Simulation summary

| Crystal | Symmetry | System | Functional | Remark | Result | measured |
|---|---|---|---|---|---|---|
| potassium tungsten telluride KW3Te3 | R-3 | (10-11) facet | r²SCAN | - | adsorption energy of whole H2 in r2SCAN -0.39 eV | - |
| barium cadmium oxide Ba2Cd3O5 | C2/m | gap: HSE06, wavelength: 589, thickness: 500 | r2SCAN with independent particles and HSE06's gap | - | spread of the onset of absorption between polarisations 0.26 eV; absorption coefficient at 589 nm 0.00 per μm; limiting solar efficiency of a film 500 nm thick 8.5 %; electronic permittivity by independent particles 4.40 | - |
| Bi4Re16Ta14Hf4Li | Cm | - | r²SCAN | with most of the surface rearranged | elongation of the equilibrium shape 1; flatness of the equilibrium shape 9.83; share of the equilibrium shape on its main form of face 83 %; mean surface energy of the equilibrium shape 0.60 J/m²; sphericity of the equilibrium shape 0.44 | - |
| Rb2LiNbTe4 | Fddd | - | r2SCAN+rVV10 | - | density 4.29 g/cm³; energy above competing phases 13 meV/atom; cohesive energy 3.45 eV/atom | - |
| In6KSbAs4Te2 | P-4m2 | (001) facet | r²SCAN | - | ionization energy 2.73 eV | - |
| RuCu7Bi7KO8Se8 | Pm | - | r²SCAN | - | density 8.06 g/cm³; energy above competing phases 38 meV/atom; cohesive energy 3.65 eV/atom | - |
| half-Heusler SnNiHf | F-43m | - | r2SCAN+rVV10 | - | shear modulus 89 GPa; Young's modulus 220 GPa | shear modulus 65.9 GPa (half-Heusler, isotropic polycrystal, printed as c44, RUS), Young's modulus 161.1 GPa (half-Heusler, polycrystal, RUS) |
| IrHf2ScGeAs | Pmmn | - | r²SCAN | - | magnetic moment 0.00 μB per atom | - |